formula & symmetry & theory & elastic Debye temperature θ_D [K] \\
\hline
Mg₂NbN₃ & C2/c & DFT (r2SCAN) & 620.4 \\
Ti₁₂C₃ON₂ & Cmm2 & MACE-MPA-0 (machine-learned potential) & 660.8 \\
BaSr3Zn2 & C2/m & DFT (PBEsol) & 130.2 \\
Ba3In2Bi4 & C2/m & DFT (PBEsol) & 132.2 \\
TaAu₂ & Cmmm & DFT (PBEsol) & 256.0 \\
Ni₁₀InSn₅ & Immm & PET-OMat-S (machine-learned potential) & 258.0 \\
LaIrPd & Imma & DFT (r2SCAN) & 237.7 \\
NiCuAl₂ & R3m & DFT (PBEsol) & 439.1 \\
Ta₂WMo₂ & Fmm2 & DFT (PBEsol) & 337.7 \\
SrCaAg & I4mm & DFT (PBEsol) & 188.3 \\
Sr₃AgIn & Cmcm & DFT (PBEsol) & 166.1 \\
Ba₅SnS₆ & C2/m & DFT (PBEsol) & 250.8 \\